Simulation summary

[rev-vdW-DF2//r2SCAN+rVV10] amorphous Si3N4, surface groups: 4.3 NH2/nm² + 4.3 NH/nm², HfCl4 adsorbed on a full inhibitor layer of 2,2,6,6-tetramethyl-3,5-heptanedione (enol) (bound by Hthd + NH2* → C11H19O2* + NH3; 1.7 per nm²), less one molecule per cell,, 1.16 nm² cell (remark: not checked against measurements; one patch of a glass that a learned potential made; the reference layer relaxed to a lower form; the slab has a lower form): non-dissociative adsorption energy (negative if bound) = -1.68 eV
[HSE06 on r2SCAN geometries] amorphous oxide of In and Zn in the atomic ratio 1:1, O atom (bonded to 2 In and 2 Zn; 3.55 Å from the defect) at an O vacancy (charge 0; the missing O was bonded to 4 In; nearest metals In at 1.9 Å, In at 2.1 Å, In at 2.2 Å, In at 2.4 Å and Zn at 3.5 Å) (remark: such values missed their lab check; a learned potential made the glass; it may ionize in a larger cell): ¹⁷O quadrupole coupling constant (C_Q) = -4.32 MHz
[RPBE ΔSCF on r2SCAN+rVV10 geometries] ruthenium (0001) bearing a complete H adlayer in the fcc positions, C atom (in C9H24NO3Si, which has no bond to the surface; bonded to 2 H and 2 C) of reacted (3-aminopropyl)triethoxysilane (turned into C9H24NO3Si (with H from the slab, with no bond to the surface)), coverage 0.63 per nm² (remark: not checked against measurements; other products may be lower; the hole is probably overscreened in this small cell): core-level C 1s binding-energy shift (relative to C bonded to 2 H and 2 C in gaseous APTES, after adding the adsorbate-free surface's work function) = 0.90 eV
[PBEsol] hydroxylated (101) face of α-cristobalite SiO2 with 4.9 OH nm⁻² present as single silanols, band of the Si-O stretch of OH bonded to Si (mixed with the motion of the slab's own bonds; the lower in wavenumber of 2 such; one mode per cell) at the reacting site after the step O-H* + Mo(NtBu)2(NMe2)2 → O-Mo(NtBu)2(NMe2)* + HNMe2, 1.6 nm² cell (remark: the product may have lower forms): average length of the bonds undergoing the stretching vibration = 1.643 Å
[ωB97M-V/C-PCM//B3LYP-D4] the aqueous cleavage of the Ge-S bond of GeH2(OH)-SGeH3 (a cluster model of GeS2) by OH⁻, 3 further explicit waters, etchant at 1 mol/L, associative path (remark: this method missed its lab check; the change with temperature is unreliable): common logarithm of the transition-state theory (TST) rate per bond per second in 1 molar etchant at 80 °C = 6.9
[CCSD(T)//ωB97X-D3(BJ)] OsO3F → OsO2F + O (gas phase) (remark: not checked against measurements; some of this molecule's thresholds have a large triples correction): bond strength (BDE, 0 K) = 3.77 eV
[r2SCAN+rVV10] pseudomorphic Ti overlayer on clean ZrN(100) (remark: this method missed its lab check on wetting): wetting energy per atom for monolayer 1 (relative to unstrained bulk metal, negative if wetting is favorable) = 0.27 eV, energy per atom to add ML 2, referenced to strain-free bulk metal = -0.26 eV, energy per atom to add ML 3, referenced to strain-free bulk metal = 0.10 eV, energy per unit area to cover the bare substrate with one monolayer taken from the bulk metal = 0.42 J m-2, cohesive energy per atom of the first monolayer on the substrate, including film–substrate bonding, vs. free atoms (positive = bound) = 4.60 eV
[ωB97M-V//ωB97X-D3(BJ)] the gas-phase dissociation ClCO⁻ (in loosely held pieces) → CCl + O⁻ (remark: not checked against measurements): 0 K dissociation energy = 9.21 eV
[RPBE//rev-vdW-DF2] the reaction OH* → H* + O* on Co/Si-terminated CoSi(100) precovered with 15.4 Si per nm², 1.17 nm² cell (remark: not checked against measurements; the surface itself rearranges; the layer rearranges into a higher form than its reference, and a lower one may exist): energy change of the surface reaction, each species adsorbed on its own = -0.47 eV
[r2SCAN on r2SCAN+rVV10 geometries] bare (111)-oriented rhodium surface, Cl atom (bonded to Si, and to Rh of the surface) of intact adsorbed SiCl2, coverage 1.01 per nm² (remark: at best metastable, as a reacted form is lower): ground-state Bader charge of Cl = -0.65 e, Bader charge on Cl in the core-hole state, including the charge of the hole = -0.08 e, Bader electron gain ΔN of the adsorbate in response to core ionization (overestimates the transferred charge) = 0.73
[r2SCAN+rVV10] tetragonal P42/nmc Hf0.5Zr0.5O2 with Bi substituting 18.8% of the cation sites and charge-compensating vacancies on 4.69% of the O sites, stress-free, one quasi-random Hf13Zr13Bi6O61 cell (remark: the tetragonal cell is distorted, and is tetragonal only on average): mean Z* of Bi = 4.68 e, mean Z* of Hf = 5.33 e, mean Z* of Zr = 5.45 e, mean Z* of O = -2.76 e
[ωB97X-D3(BJ)] the gas-phase ligand exchange TiF4 + Si2H6 → TiHF3 + SiH3SiH2F: length of the reacting Ti–F bond in the first reactant = 1.74 Å, Mayer bond index for the Ti-F bond that reacts in the first reactant = 0.98, q_Hirshfeld(Ti) in the first reactant = 0.84 e, internuclear distance of the reacting Si–H bond in the second reactant = 1.49 Å, second-reactant Mayer bond order for the Si–H bond that undergoes reaction = 0.95, q_Hirshfeld(Si) at the reaction site in reactant 2 = 0.2 e
[PBE0-D3(BJ)/SMD//B3LYP-D4 with 12 explicit outer waters] ligand-exchange reaction [Cu(H2O)4]⁺ + C3H10N2 → [Cu(C3H10N2)(H2O)]⁺ + 3 H2O in aqueous solution, ligand, in any protonation state: 1,3-diaminopropane (remark: the same calculation in ωB97M-V/SMD missed its lab check; the method's mean absolute error on like measurements is 2.2 log units): log10 of the association constant at 25 °C = 8.7
[r2SCAN+rVV10] Si(001)-(2×1) with all other surface sites capped by H, reaction BH2* + H* → BH* + H2(g) (elimination from an adsorbed fragment; the group's H leaves with the other site's H) at neighbouring atoms of two dimers in one row (Ge-BH2 and Ge-H), 2.36 nm² cell (remark: other bonds change too; the surface rearranged as it relaxed): zero-point correction to the activation barrier = -0.14 eV
[r2SCAN+rVV10] MgO:Be (rock salt, 4 Be_Mg in 16 f.u.), one quasi-random cell, (111) film at 0% biaxial strain, space group P1 (remark: not checked against measurements; for one orientation of the dopants): VBM O fraction = 0.97, O character of the CBM = 0.51, Mg character of the CBM = 0.33, Be character of the CBM = 0.16
[PBEsol] non-polar Pbcn-phase HfO2:Sn (3.12% cation-site substitution) with uncompensated vacancies on 1.56% of the O sites, stress-free, one quasi-random Hf31SnO63 cell (remark: not checked against measurements): minimum pseudocubic lattice parameter = 4.907 Å, intermediate pseudo-cubic cell parameter = 5.199 Å, longest pseudocubic lattice parameter = 5.708 Å
[ωB97X-D3(BJ)] gaseous BiF5, name: bismuth pentafluoride: net atomic charge of bismuth in the Hirshfeld scheme = 1.00 e, Hirshfeld partial charge on each fluorine atom = -0.20 e
[PBE0-D3(BJ)//ωB97X-D3(BJ)] the gas-phase dissociative electron attachment e⁻ + SiH3(SiMe3) → SiH2(SiMe3) + H⁻ (remark: not checked against measurements): 0 K thermochemical limit for the reaction = 2.98 eV
[ωB97X-D3(BJ)] gaseous TiCpH3⁻, doublet, anion of: (cyclopentadienyl)trihydridotitanium: center-to-ligand d_min(Ti–C) = 2.358 Å, longest centre–ligand distance r_max(Ti–C) = 2.469 Å, center-to-ligand d_min(Ti–H) = 1.792 Å, longest centre–ligand distance r_max(Ti–H) = 1.818 Å, minimum cyclopentadienyl–titanium–hydrogen angle = 109 deg, maximum Cp–Ti–H angle = 131 deg
[optB88-vdW//r2SCAN+rVV10] amorphous Al2O3 with 7.2 OH per nm², reaction O-H* + acetone → O-(acetone·H)*, 1.11 nm² cell (remark: r2SCAN+rVV10 missed its lab check on barriers; one patch of a glass that a learned potential made; the slab has a lower form): saddle-point energy relative to the isolated reactants = 0.05 eV
[RPBE//rev-vdW-DF2] the reaction Al(acac)(CH3)2* → Al(CH3)2* + acac* on Mo(321), acac: acetylacetonate (remark: the barrier may be far too high, as the path may not begin at the reactant's lowest pose): reaction barrier measured from the adsorbed reactant = 0.91 eV, ETS relative to the gas-phase reactant = -0.55 eV
[r2SCAN] N on O's site in amorphous In-Ga-Zn oxide (In:Ga:Zn = 3:1:1), charge 0, with N bonded to Ga at 1.91 Å, In at 2.10 Å, In at 2.22 Å (remark: a learned potential made the glass): atoms-in-molecules (AIM) charge on that nitrogen atom = -1.08 e
[rev-vdW-DF2//r2SCAN+rVV10] Co (0001), bare, reaction [C5H14NSi]* + CoCp2 → C5H5* + [C5H14NSi]Co(C5H5)* (CoCp2 = bis(cyclopentadienyl)cobalt) at a full inhibitor layer of (dimethylamino)trimethylsilane (bound by SiMe3(NMe2) → SiC5H14N* + ½ H2; 2.0 per nm²), 1.47 nm² cell (remark: not checked against measurements; from a constrained structure, not a true saddle; its electronic state is in doubt): Ea from the adsorbed state = 2.71 eV
[r2SCAN] diamond cubic Si (Fd-3m), defect pair of substitutional Se and H in an interstitial position (Se_Si–H_i), charge 0, C3v symmetry, local vibrational mode: the 2nd highest of 2, a bend or wag of H across its bond to Si, 2-fold degenerate: fraction of the mode's kinetic energy localized on the defect's H atom = 0.98